Calculated properties

When MgAl5 intermetallic (#63) is calculated with optB86b-vdW, the calculated band-gap energy is 0.00 eV.
We ran HSE06 on NaInSb2 (Pca21) and found that its calculated band-gap energy is 1.25 eV.
As measured, SnO2 (rutile, P42/mnm) has a band gap of 3.7 eV (0 K). We ran DD-r2SCANH with spin-orbit coupling on anatase-type stannic oxide and found that its calculated band-gap energy is 4.68 eV.
We ran r2SCAN on the praseodymium nickel oxide Pr2Ni2O7 (#227) (remark: 4f levels left out) and found that its calculated band-gap energy is 0.48 eV.
We ran HSE06 on Ba3CaMg5Bi6 intermetallic (#157) and found that its calculated band-gap energy is 1.12 eV.
When Si3P3H (Pnma) is calculated with r2SCAN, the calculated band-gap energy is 1.78 eV.
We ran HSE06 on Bi2MgO9PbTi2 (#8) and found that its calculated band-gap energy is 3.24 eV.
When GePS (#62) is calculated with HSE06, the calculated band-gap energy is 1.15 eV.